1. K1 Rh1 S2 in P3̄m1: PET-OMAD-S (machine-learned potential) bulk modulus B 70 GPa
2. Ag2Cu4AsPS8 in Pm: DFT (PBEsol) bulk modulus B 80 GPa
3. Cs3 F1 I2 in P3̄m1: DFT (PBEsol) bulk modulus B 13 GPa
4. RbHgAlF6 in P312: SevenNet-0 (machine-learned potential) bulk modulus B 26 GPa
5. ZnMoN2 in P63/mmc: DFT (PBEsol) bulk modulus B 277 GPa
6. LaTi2SnC in P4/mmm: PET-OMat-S (machine-learned potential) bulk modulus B 92 GPa
7. Mg3GeC2N6 in C2/m: DFT (PBEsol) bulk modulus B 83 GPa
8. As1 I6 In1 Na2 in R3: DFT (PBEsol) bulk modulus B 16 GPa
9. Cd1 Cs1 K1 O2 in C2/m: MACE-MPA-0 (machine-learned potential) bulk modulus B 22 GPa
10. BaAu3Ga2 in P6/mmm: MACE-MPA-0 (machine-learned potential) bulk modulus B 65 GPa
11. K2 Te5 in C2/m: r2SCAN meta-GGA bulk modulus B 17 GPa
12. Au1 Ga2 In1 in P4/mmm: HSE06 hybrid DFT bulk modulus B 53 GPa
13. Al1 N1 Si1 Ti1 in P6₃mc: MACE-MPA-0 (machine-learned potential) (remark: doubtful: it relaxed to a cell whose proportions differ from the given one's by over 8%) bulk modulus B 153 GPa
14. Al2 S1 Te2 in Imm2: DFT (PBEsol) bulk modulus B 25 GPa
15. Al2 La1 Si2 in I4/mmm: PET-MAD-S 1.6 (machine-learned potential) bulk modulus B 86 GPa
16. Cu2 In1 O4 Y1 in P6̄m2, 2/2 SL: PET-OMAD-S+D3(BJ) (machine-learned potential) bulk modulus B 130 GPa
17. CdSnSeO6 in P312: DFT (PBEsol) bulk modulus B 125 GPa
18. calcium pyroniobate in C2/m: DFT (PBEsol) bulk modulus B 92 GPa
19. Se1 Sn1 Te3 Zn3 in P4/mmm: PET-OMAD-S (machine-learned potential) bulk modulus B 54 GPa
20. Rh1 Ta1 Zr2 in P4/mmm: DFT (PBEsol) bulk modulus B 160 GPa
21. BeGaB in F-43m: SevenNet-l3i5 (machine-learned potential) bulk modulus B 204 GPa
22. Mo1 N4 Ta2 W1 in Amm2: DFT (PBEsol) bulk modulus B 374 GPa
23. Pb2SSe in R-3m: PET-OMAD-S (machine-learned potential) bulk modulus B 50 GPa
24. Al2 Cu2 O3 S1 in Cm: SevenNet-0 (machine-learned potential) bulk modulus B 115 GPa